Simulation summary

According to r2SCAN+D3(BJ), C₆H₅N₃OS in P2₁ (6 GPa) has a computed smallest direct gap of 2.649 eV.
According to r2SCAN, Ag2 Cu1 Sb1 Se4 in Pmm2 (remark: doubtful: it includes the strain energy of another functional's geometry) has an energy relative to the I-42m order of 75.28 meV/atom.
At the SevenNet-0 (machine-learned potential) level, Hg1 Mg4 S5 in I4̄ shows a volume of 24 Å³ per atom.
According to r2SCAN, Ga3 Mg1 Ni4 in R3̄m has a volume of 12 Å³ per atom.
According to r2SCAN+D3(BJ), S1 Se3 Sn1 Zr1 in Cm has a formation energy of -1.0 eV per atom.
At the PBEsol level, Al2 Cd4 Sr3 in C2/m (remark: doubtful) shows a volume of 27 Å³ per atom.
According to PBEsol, Mg2 Pb4 Se5 Te1 in P3̄m1 (in the Pb₄Cd₂Se₅Te lattice) has a bulk modulus of 51 GPa.
According to PBEsol, TaIr2 in Fd-3m (remark: without LO-TO splitting) has a highest zone-center phonon frequency of 298 cm⁻¹.
At the PET-OMat-S (machine-learned potential) level, Co2 In1 Zr1 in Fm3̄m shows a longitudinal speed of sound in a polycrystal of 5.237 km/s, a transverse speed of sound in a polycrystal of 2.906 km/s and an elastic Debye temperature of 386.6 K.
According to rVV10, Ge2 H6 O2 S1 in Cmcm has a volume of 14 Å³ per atom.
At the r2SCAN level, Fe1 Ge2 Sc1 Ta1 in C2/m (in the ScZrFeGe₂ lattice) shows a mean distance to the nearest neighbour of 2.497 Å and a mean distance from the Ta site to its 6 nearest neighbours of 2.838 Å.
At the PBEsol+D3(BJ) level, As1 Br1 Te1 in P3m1 (remark: without LO-TO splitting) shows a highest zone-center phonon frequency of 240 cm⁻¹.
At the PBEsol level, Li6 W1 in Fm3̄m shows a Poisson's ratio (Hill average) of 0.268, a longitudinal speed of sound in a polycrystal of 3.828 km/s, a transverse speed of sound in a polycrystal of 2.156 km/s and an elastic Debye temperature of 271.3 K.
According to MEAM (force field), CrFe2Ni9 in P4/mmm has an elastic constant C44 of 108.7 GPa, a Poisson's ratio (Hill average) of 0.300, a longitudinal speed of sound in a polycrystal of 5.905 km/s, a transverse speed of sound in a polycrystal of 3.155 km/s and an elastic Debye temperature of 469.1 K.
According to mBEEF, Cl6 Cu1 Mn1 Rb2 in P3̄m1 has a computed band gap of 0.0 eV.
According to HSE06, Au1 Ge1 In1 Se4 in I4̄ (in the AgInGeSe₄ lattice) has a mean distance to the nearest neighbour of 2.455 Å and a mean distance from the Au site to its 4 nearest neighbours of 2.647 Å.